| Crystal | Case | Method | Remark | Result |
|---|---|---|---|---|
| interstitial O in amorphous In-Zn oxide (In:Zn = 1:3) | at a site where it rests at charge 0 as a peroxide ion, with O bonded to Zn at 1.98 Å, Zn at 2.00 Å, and O bonded to Zn at 1.99 Å, In at 2.14 Å | HSE06 hybrid DFT | a learned potential made the glass; not checked against measurements, and a related check on crystals missed; a single hole may be bound too weakly; one site in one model; includes a lasting rearrangement of the glass | (0/-1) CTL below the CBM 0.01 eV; (-1/-2) CTL below the CBM 1.07 eV; (0/-1) CTL above the VBM 2.13 eV; (-1/-2) CTL above the VBM 1.07 eV |
| Cl_O in amorphous In-Ga-Zn-O (In:Ga:Zn = 2:1:2) | at an O site originally bonded to Zn at 1.88 Å, Ga at 2.07 Å, In at 2.16 Å, In at 2.34 Å | DD-PBE0 | a learned potential made the glass; not checked against measurements; one site in one model; one of its charges may have a lower form; includes a lasting rearrangement of the glass | (+1/-1) CTL below the CBM -0.29 eV |